crystal & space group & system & experiment & functional & remark & result \\
\hline
stannite CdCu2S4Sn & - & Lu_Sn center, 1/4 substitution & undoped CdCu2S4Sn (I-42m): band gap 1.37 eV & r2SCAN & doubtful & calculated widest gap in the density of states around EF 0.542 eV \\
MnPd14Ag & P4/mmm & neutral B interstitial, 32-atom cell & - & r2SCAN & - & maximum host-atom displacement 0.090 Å \\
rhombohedral AlCu2Sc4Zn & R-3m & - & - & optB88-vdW & - & electronic DOS in a window of about ±0.4 eV centered on the Fermi energy 0.919 states/eV per atom \\
tetragonal CoPd2Pt2 & I4/mmm & (1 1 0) surface, slab thickness = 7.6 Å & - & AM05 & - & electron work function 5.1 eV \\
rhombohedral BaCr2O8Tl2 & R-3m & Ba_i^× center, 26-atom supercell, elemental reference states & - & HSE06 & doubtful: it includes the strain energy of another functional's geometry & formation energy E_f -0.9 eV \\
Ca3Mg4Sc & P4/mmm & - & - & PBEsol & - & cell length a 3.759 Å; lattice parameter c 15.93 Å \\
orthorhombic Bi2CoHf3ScZr2 & Ama2 & - & - & MACE-MPA-0 (machine-learned potential) & - & Voigt–Reuss–Hill shear modulus 47.56 GPa; isotropic Young's modulus in the Voigt–Reuss–Hill (VRH) scheme 123.9 GPa; largest normal-mode wavenumber at the simulation cell's Brillouin-zone center 227.8 cm-1; mixing energy relative to Hf4Zr2CoBi2 and Zr2Sc4CoBi2 in the Amm2 structure 20.19 meV atom⁻¹; isotropic Poisson ratio (VRH) 0.303; longitudinal acoustic velocity (polycrystalline average) 4.007 km/s \\
rhombohedral Al2Mn2V3 & R-3m & v_Al^× center, 28-atom supercell, elemental reference states & - & PBEsol & - & formation energy E_f 4.0 eV \\